Calculated properties

Task: estimate the HSE06 on r2SCAN geometries result for an In atom (bonded to 5 O; 3.75 Å from the defect) at interstitial H (charge +1; as a hydroxyl; nearest metals Zn at 2.3 Å, Zn at 2.5 Å, In at 2.7 Å, Zn at 2.7 Å and In at 2.9 Å) in amorphous indium-zinc oxide (1:1 In:Zn) (remark: such values missed their lab check, which had only other elements; a learned potential made the glass; includes a lasting rearrangement of the glass).
Answer: quadrupole coupling C_Q of ¹¹⁵In 264 MHz

Task: estimate the transition-state theory on ωB97M-V//r2SCAN+rVV10 result for the reaction [C2F3O2]* + Ru(tmm)(CO)3 → [C2F3O2]Ru(tmm)(CO)2* + CO (Ru(tmm)(CO)3 = tricarbonyl(trimethylenemethane)ruthenium) at a full inhibitor layer of CF3COOH (bound by CF3COOH + OH* → C2O2F3* + H2O; 3.4 per nm²) on a-SiO2 with a surface OH coverage of 4.1 per nm² (1.45 nm² cell, gas at 10 Pa) (remark: not checked against measurements; an unconfirmed saddle; one patch of a glass that a learned potential made; the slab has a lower form; with estimated vibrations).
Answer: Arrhenius activation energy of the reaction from the adsorbed state (250 °C) 1.73 eV, log10 of the rate constant of the reaction from the adsorbed state in s⁻¹ (250 °C) -4.8, log10 of the reverse rate constant in s⁻¹ (250 °C) 7.1 and log10 of the reaction probability per collision (250 °C) -17.4